Formula & Case & Method & Remark & Relative potential energy (reference: substrate at rest, projectile far from the surface) [eV] \\
\hline
bare W(100) & one impact of a neutral 25 eV He atom, incident along the normal, on a line that passes 1.81 Å from W at the top and 1.89 Å from W at the top, slab at 0 K, at the moment of the greatest force on the projectile & r2SCAN+rVV10 on r2SCAN geometries & not checked against measurements; one trajectory, not a mean & 23.50 \\
hydroxylated m-HfO$_{2}$($\bar{1}$11) (terminal OH 2.3 nm⁻², bridging OH 2.3 nm⁻²) with 4.6 nm⁻² of OH then replaced by Cl & one impact of a neutral 25 eV Ar atom, normal incidence, impact parameter 0.71 Å to Cl (1.5 Å above the top) and 0.86 Å to Hf (0.8 Å below the top), slab at 0 K, at the instant of peak force on the projectile & RPBE on r2SCAN geometries & not checked against measurements; one trajectory, not a mean & 10.30 \\
adsorbate-free Mo(110) & one impact of a neutral 50 eV Ar atom, incidence angle 55° from the surface normal, impact parameters 1.28 and 1.59 Å to two top-layer Mo atoms, slab at 0 K, at peak force on the projectile & r2SCAN+rVV10 on r2SCAN geometries & not checked against measurements; one trajectory, not a mean & 12.25 \\
Si(100)-2×1 fully covered by H-Si-Si-H dimers & one impact of a neutral 5 eV H atom, normal incidence, aimed 0.1 Å from the highest Si atom, on a line passing 0.58 Å from an H 1.4 Å above the top and 0.10 Å from an Si at the top, slab at 0 K, at the moment of greatest force on the projectile & r2SCAN meta-GGA & not checked against measurements; one trajectory, not a mean & 2.54 \\
bare α-Al2O3(0001) & one impact of a neutral 25 eV Ar atom, incident along the normal, aimed at a point 0.1 Å from the highest Al atom, on a line that passes 0.10 Å from Al at the top and 1.61 Å from O 0.1 Å below the top, slab at 0 K, at the moment of the greatest force on the projectile & r2SCAN+rVV10 on r2SCAN geometries & not checked against measurements; one trajectory, not a mean & 12.38 \\
(101) face of low-cristobalite SiO$_{2}$ carrying 4.9 F atoms per nm² & one impact of a neutral 25 eV Ar atom, impinging along the normal, aimed 0.1 Å from the highest Si, with the line 0.72 Å from an F atom 1.3 Å over the top and 0.10 Å from an Si atom 0.1 Å under the top, surface at 0 K, at maximum projectile force & RPBE on r2SCAN geometries & not checked against measurements; one trajectory, not a mean & 8.24 \\
β-Si$_{3}$N$_{4}$(0001) with 6.0 NH$_{2}$ and 6.0 NH per nm² after 4.0 NH$_{2}$ per nm² were exchanged for F & one impact of a neutral 50 eV Ar atom, incidence along the surface normal, lateral distance 1.43 Å to the F atom 0.2 Å below the top and 1.64 Å to the H atom 0.8 Å below the top, slab temperature 0 K, at peak projectile force & r2SCAN+rVV10 on r2SCAN geometries & not checked against measurements; one trajectory, not a mean & 20.41 \\
free monolayer of h-BN & one impact of a neutral 50 eV Ar atom, incident along the normal, aimed at a point 0.1 Å from the highest B atom, on a line that passes 0.10 Å from B at the top and 1.38 Å from N at the top, slab at 0 K, at the moment of the greatest force on the projectile & r2SCAN+rVV10 on r2SCAN geometries & not checked against measurements; one trajectory, not a mean & 21.74 \\
initially bare TiN(100), after adding 8.4 O per nm² & one impact of a neutral 25 eV Ar atom, incident along the normal, aimed at a point 0.1 Å from the highest Ti atom, on a line that passes 0.10 Å from Ti at the top and 1.90 Å from O 0.2 Å above the top, slab at 0 K, at the moment of the greatest force on the projectile & PBEsol on r2SCAN geometries & not checked against measurements; one trajectory, not a mean & 14.63 \\